Computed values

Calculations on Si3H8* → SiH3SiHSiH3* + H* on Si-terminated NbSi2(10-12) with 13.7 Si/nm² preadsorbed (1.53 nm² cell) with harmonic transition-state theory on RPBE//rev-vdW-DF2 (remark: the layer has a lower arrangement that the search missed) yield a log10 kb (s⁻¹ per site, unit coverages) at 300 °C of -1.7 and a log10 of the fraction of gas-phase collisions with the surface that lead to reaction at 300 °C of -13.8.

Calculations on the transfer of one nitrogen atom from N2O* to the surface, leaving NO*, on Ir(111) initially covered with 1.9 Cp rings/nm² (1.61 nm² cell) with harmonic transition-state theory on r2SCAN+rVV10//rev-vdW-DF2 (remark: the same calculation in rev-vdW-DF2 missed its lab check on clean surfaces' barriers; the layer has a lower arrangement that the search missed; the barrier may be too high, as the path starts above the reactants' lowest state; counts from the reactant's rearranged layer; the top may be too high, as its layer is in a higher form than the reactant's) yield a log10 kb (s⁻¹ per site, unit coverages) at 300 °C of -3.3 and a log10 of the reactive sticking coefficient at 300 °C, neglecting site blocking by the layer of -1.2.

With harmonic transition-state theory on rev-vdW-DF2, we obtain for the reaction PtO(MeCp)* → PtO* + (MeCp)* on Pt(111) (remark: this method missed its lab check on barriers; the barrier may be far too high, as the path may not begin at the reactant's lowest pose) a log10 kb (s⁻¹ per site, unit coverages) at 300 °C of 5.0.

Calculations on SiH4* + I* → SiH3* + HI* at the Si-terminated (110) facet of Mo3Si with 5.9 I per nm² already preadsorbed (1.35 nm² cell) with harmonic transition-state theory on r2SCAN+rVV10//rev-vdW-DF2 (remark: the same calculation in rev-vdW-DF2 missed its lab check on clean surfaces' barriers; an adsorbed state may be short-lived) yield a log10 kb (s⁻¹ per site, unit coverages) at 300 °C of 4.5.

With harmonic transition-state theory on rev-vdW-DF2, we obtain for the reaction SiH2I2* → SiH2I* + I* on Si-terminated IrSi(011) (axes b < a < c) precovered with 2.5 CH2CHCH2 per nm² (1.57 nm² cell) (remark: this method missed its lab check on clean surfaces' barriers; the saddle is mainly another motion than the bond's breaking) a log10 kb (s⁻¹ per site, unit coverages) at 300 °C of -11.2.

Calculations on the reaction Rh(CH2CHCCH2)(Cp)* → Rh(Cp)* + CH2CHCCH2* on Rh(211) with harmonic transition-state theory on r2SCAN+rVV10//rev-vdW-DF2 (remark: the same calculation in rev-vdW-DF2 missed its lab check on barriers; an adsorbate's ring lies on the surface, and has nearly left its metal; the slab's lower magnetic state isn't used) yield a log10 kb (s⁻¹ per site, unit coverages) at 300 °C of 10.5.

With harmonic transition-state theory on optB88-vdW//rev-vdW-DF2, we obtain for the reaction Al(acac)I2* → AlI2* + acac* on Al/Cu-terminated θ-CuAl2(101) (acac: acetylacetonate) (remark: the same calculation in rev-vdW-DF2 missed its lab check on barriers; the path may rise further; a lower minimum than the products' lies just after the saddle; only an estimate, as no saddle converged) a log10 kb (s⁻¹ per site, unit coverages) at 300 °C of 11.9.

Calculations on CH4* dissociation to CH3* + H* on the Al/Sc termination of Al3Sc(111), CH3-precovered at 8.6 nm⁻² (1.16 nm² cell) with harmonic transition-state theory on RPBE//rev-vdW-DF2 yield a log10 kb (s⁻¹ per site, unit coverages) at 300 °C of 4.7 and a log10 of the reactive sticking coefficient at 300 °C, neglecting site blocking by the layer of -24.0.

With harmonic transition-state theory on optB88-vdW//rev-vdW-DF2, we obtain for the dissociation of adsorbed N2O into adsorbed N2 and O on Mo(110) at an EtCp precoverage of 2.3 nm⁻² (1.75 nm² cell) (remark: the same calculation in rev-vdW-DF2 missed its lab check on clean surfaces' barriers) a log10 kb (s⁻¹ per site, unit coverages) at 300 °C of -10.5 and a log10 of the reactive sticking coefficient at 300 °C, neglecting site blocking by the layer of 0.0.

Calculations on the reaction cyclo[CH(SiI2)CHCHCHCH]* → (Cp)* + SiI2* on Co/Si-terminated CoSi2(110) with harmonic transition-state theory on RPBE//rev-vdW-DF2 (remark: an adsorbate has partly split; further bonds break past the saddle) yield a log10 kb (s⁻¹ per site, unit coverages) at 300 °C of 4.7.

With harmonic transition-state theory on r2SCAN+rVV10//rev-vdW-DF2, we obtain for HCl* → Cl* + H* on RhAl(110) (Al/Rh-terminated) with 6.9 Cl/nm² preadsorbed (1.01 nm² cell) (remark: the same calculation in rev-vdW-DF2 missed its lab check on clean surfaces' barriers) a log10 kb (s⁻¹ per site, unit coverages) at 300 °C of 3.6.

With harmonic transition-state theory on r2SCAN+rVV10//rev-vdW-DF2, we obtain for bond scission in adsorbed SiH3OCH(CH3)2 yielding SiH2OCH(CH3)2* + H* on the Si/Ti-terminated (131) plane of the C54 polymorph of TiSi2 (Miller indices for a < b < c) (remark: the same calculation in rev-vdW-DF2 missed its lab check on barriers) a log10 kb (s⁻¹ per site, unit coverages) at 300 °C of 7.6 and a log10 of the fraction of gas-phase collisions with the surface that lead to reaction at 300 °C of 0.0.

With harmonic transition-state theory on RPBE//rev-vdW-DF2, we obtain for the reaction Sc(MeCp)3* + H* → Sc(MeCp)2* + MeCpH* on Sc/Si-terminated ScSi(010) (axes c < a < b) (MeCpH: 1-methylcyclopentadiene) (remark: the saddle is only one stage's, and another may be higher; DFT didn't follow the whole path) a log10 kb (s⁻¹ per site, unit coverages) at 300 °C of 2.8.

Calculations on the reaction MoO2Br2* → MoO2Br* + Br* on Si-terminated tetragonal MoSi2(112) precovered with 12.1 O per nm² (1.24 nm² cell) with harmonic transition-state theory on optB88-vdW//rev-vdW-DF2 (remark: the same calculation in rev-vdW-DF2 missed its lab check on clean surfaces' barriers; the surface itself rearranges; the layer rearranges into a higher form than its reference, and a lower one may exist; the layer has a lower arrangement that the search missed; may include a further rebuilding of the surface) yield a log10 kb (s⁻¹ per site, unit coverages) at 300 °C of -10.7.

Calculations on the reaction NiCp(NO)* → Ni(NO)* + (Cp)* on Al-terminated NiAl(100) with harmonic transition-state theory on RPBE//rev-vdW-DF2 (remark: it probably has a faster way to split; no saddle, and the path may rise further) yield a log10 kb (s⁻¹ per site, unit coverages) at 300 °C of 3.6 and a log10 of the fraction of gas-phase collisions with the surface that lead to reaction at 300 °C of 0.0.

With harmonic transition-state theory on RPBE//rev-vdW-DF2, we obtain for H loss from Si3H8* to give SiH3SiH2SiH2* and H* on the Si-terminated (112) facet of tetragonal-phase WSi2 already carrying 18.5 W adatoms per nm² (1.24 nm² cell) (remark: an adsorbate has partly split; an adsorbed state may be short-lived; the layer is metastable; no saddle, as the path falls straight to the products; may be too fast, as any rise to the separated fragments isn't counted; a reactant or product has no intact minimum; further bonds break past the saddle) a log10 kb (s⁻¹ per site, unit coverages) at 300 °C of 11.6.

With harmonic transition-state theory on optB88-vdW//rev-vdW-DF2, we obtain for the elementary step *Ru(tmm)(CO)3 → *Ru(CO)3 + *tmm over Ru(0001) (tmm: trimethylenemethane) (remark: the same calculation in rev-vdW-DF2 missed its lab check on barriers; a ligand is bound by another atom than usual; DFT didn't follow the whole path) a log10 kb (s⁻¹ per site, unit coverages) at 300 °C of -1.2.

With harmonic transition-state theory on optB88-vdW//rev-vdW-DF2, we obtain for the reaction TaNI4* → TaNI3* + I* on N-terminated ε-TaN(10-11) (remark: the same calculation in rev-vdW-DF2 missed its lab check on barriers) a log10 kb (s⁻¹ per site, unit coverages) at 300 °C of 0.2.

Calculations on the reaction SiH4* + F* → SiH3* + HF* on Si-terminated TaSi2(10-12) precovered with 15.7 F per nm² (1.53 nm² cell) with harmonic transition-state theory on rev-vdW-DF2 (remark: this method missed its lab check on clean surfaces' barriers; the surface itself rearranges; the layer rearranges into a lower form than its reference; the layer has a lower arrangement that the search missed; the search may have missed a lower arrangement of the layer; may include a further rebuilding of the surface; a lower path, on which other bonds change too, may exist) yield a log10 kb (s⁻¹ per site, unit coverages) at 300 °C of -0.8.

Calculations on Ni(CH2CHCH2)2* scission to Ni(CH2CHCH2)(CH2CCH2)* + H* over Ni-terminated δ-phase Ni2Si (100) (lattice axes b < a < c) carrying 8.6 preadsorbed SiCl per nm² (1.05 nm² cell) with harmonic transition-state theory on RPBE//rev-vdW-DF2 (remark: the surface itself rearranges; the layer rearranges into a lower form than its reference; an adsorbed state may be short-lived; the layer has a lower arrangement that the search missed; the layer rearranges into a higher form than its reference, and a lower one may exist; the barrier may be too low, as DFT didn't follow the whole path) yield a log10 kb (s⁻¹ per site, unit coverages) at 300 °C of -24.9.

With harmonic transition-state theory on RPBE//rev-vdW-DF2, we obtain for the elementary step CCC* + * → C2* + C* on Ni(111) (remark: the surface itself rearranges; a lower minimum than the products' lies just after the saddle) a log10 kb (s⁻¹ per site, unit coverages) at 300 °C of 2.2.

Calculations on the surface step Zn(C2H5)(acac)* → Zn(C2H5)* + acac* on the Co(0001) surface (acac: acetylacetonate) with harmonic transition-state theory on optB88-vdW//rev-vdW-DF2 (remark: the same calculation in rev-vdW-DF2 missed its lab check on barriers; the path may not begin at the reactant's pose; no saddle, as the path falls straight to the products) yield a log10 kb (s⁻¹ per site, unit coverages) at 300 °C of 9.1 and a log10 of the fraction of gas-phase collisions with the surface that lead to reaction at 300 °C of 0.0.

With harmonic transition-state theory on optB88-vdW//rev-vdW-DF2, we obtain for the reaction Al(CH3CH(CH2)CH3)3Cl* + Co(tmeda)Cl* → Co(CH3CH(CH2)CH3)(tmeda)Cl* + Al(CH3CH(CH2)CH3)2Cl* on Al/Co-terminated CoAl(110) (tmeda: tetramethylethylenediamine) (remark: the same calculation in rev-vdW-DF2 missed its lab check on barriers; a bond is so stretched that an adsorbate may be little more than its pieces; only an estimate, as no saddle converged) a log10 kb (s⁻¹ per site, unit coverages) at 300 °C of -8.7.

With harmonic transition-state theory on optB88-vdW//rev-vdW-DF2, we obtain for surface Si3H8 splitting into SiH3SiH2 and SiH3, all adsorbed, on Ni/Si-terminated NiSi(111) precovered with 2.6 PF3 per nm² (1.16 nm² cell) (remark: the same calculation in rev-vdW-DF2 missed its lab check on clean surfaces' barriers; the layer rearranges into a higher form than its reference, and a lower one may exist; a lower path, on which other bonds change too, may exist) a log10 kb (s⁻¹ per site, unit coverages) at 300 °C of -10.2 and a log10 of the reactive sticking coefficient at 300 °C, neglecting site blocking by the layer of -11.8.

Calculations on the bimolecular surface reaction of Zn(C2H5)2 and WOF4 adsorbates to Zn(C2H5)2F and WOF3 adsorbates on the (110) face of tungsten with harmonic transition-state theory on optB88-vdW//rev-vdW-DF2 (remark: the same calculation in rev-vdW-DF2 missed its lab check on barriers; an adsorbate has partly split; only an estimate, as no saddle converged; further bonds break past the saddle) yield a log10 kb (s⁻¹ per site, unit coverages) at 300 °C of -11.5.

Calculations on the reaction SiI3OCH(CH3)2* → CH3CH(CH3)O* + SiI3* on Si/Ti-terminated Ti5Si3(0001) with harmonic transition-state theory on RPBE//rev-vdW-DF2 (remark: the program warned about an electronic state; it probably has a faster way to split; further bonds break past the saddle) yield a log10 kb (s⁻¹ per site, unit coverages) at 300 °C of -7.2 and a log10 of the fraction of gas-phase collisions with the surface that lead to reaction at 300 °C of -0.1.

With harmonic transition-state theory on RPBE//rev-vdW-DF2, we obtain for MoCl5* + SiH3* → MoCl4* + SiH3Cl* on Mo5Si3(110) (Si termination) (remark: a bond is so stretched that an adsorbate may be little more than its pieces; a much lower path may exist; only an estimate, as no saddle converged; further bonds break past the saddle) a log10 kb (s⁻¹ per site, unit coverages) at 300 °C of -12.2.

Calculations on the reaction HfCpCl3* + SiI3* → HfCpCl2* + SiClI3* on Si-terminated HfSi(210) (axes b < c < a) with harmonic transition-state theory on r2SCAN+rVV10//rev-vdW-DF2 (remark: the same calculation in rev-vdW-DF2 missed its lab check on barriers; an adsorbate has partly split; a pose with a barely broken bond is lower; the barrier may be too low, as DFT didn't follow the whole path) yield a log10 kb (s⁻¹ per site, unit coverages) at 300 °C of -0.2.

Calculations on the reaction CH3Br* → CH3* + Br* on Hf/N-terminated HfN(100) with harmonic transition-state theory on r2SCAN+rVV10//rev-vdW-DF2 (remark: the same calculation in rev-vdW-DF2 missed its lab check on barriers; no saddle, as the path falls straight to the products; a reactant or product has no intact minimum) yield a log10 kb (s⁻¹ per site, unit coverages) at 300 °C of -12.6.

Calculations on the dissociation of adsorbed CH3CH(CH3)CH3 into adsorbed CH3CH(CH2)CH3 and H on the Al/Ru-terminated RuAl(110) surface with harmonic transition-state theory on RPBE//rev-vdW-DF2 yield a log10 kb (s⁻¹ per site, unit coverages) at 300 °C of 8.3 and a log10 of the fraction of gas-phase collisions with the surface that lead to reaction at 300 °C of -11.0.